DFT results

compound  system  functional  remark  result
Si(100)(2×1) with 0.5 ML OH and 0.5 ML H paired on each dimer, with OH confined to one side of the row  C atom (in a molecule with no bond to the surface; bonded to H, C and N; C-C 1.37 Å, C-N 1.38 Å) of intact adsorbed imidazole, coverage 0.85 per nm²  r2SCAN+rVV10  the surface is metastable, as it has a lower form  bond length C-H 1.08 Å; height above the adsorbate-free surface's top heavy atom 2.5 Å
aminated m-HfO2(001) surface with bridging NH2 and bridging OH coverages of 3.8 and 3.8 nm⁻², respectively  C atom (bonded to H, N and C; one of 2 alike) of intact adsorbed pyridine, coverage 0.95 per nm²  r2SCAN+rVV10  the surface is metastable, as it has a lower form  bond length C-H 1.08 Å; bond length C-N 1.34 Å; bond length C-C 1.39 Å; height above the adsorbate-free surface's top heavy atom 1.9 Å
α-cristobalite SiO2(101) slab terminated by 2.4 Me3SiO and 2.4 OH groups per nm² of surface  C atom (in C5H5F3O2; bonded to 3 H and C) of reacted trifluoroacetylacetone (enol) (turned into C6H8F3O2 (with CH3 from the slab, on Si)), coverage 0.61 per nm²  r2SCAN+rVV10  one of several forms of this termination; other products may be lower  bond length C-H 1.09 Å; bond length C-C 1.49 Å; height above the adsorbate-free surface's top heavy atom 2.8 Å
Pt(111)-(2×2) with 0.25 ML of O in fcc sites  C atom (in C9H15Pt; bonded to 3 H and Pt; 4.4 Å above the adsorbate-free surface's top heavy atom; one of 2 alike) of the adsorbed product of the step Pt(MeCp)Me3 → C9H15Pt* + H* (Pt(MeCp)Me3 dissociates at a C-H bond of the ring's methyl), coverage 0.94 per nm²  r2SCAN+rVV10  the program warned about the relaxation's electronic state; the product may have lower forms  bond length C-H 1.09 Å; bond length C-Pt 2.05 Å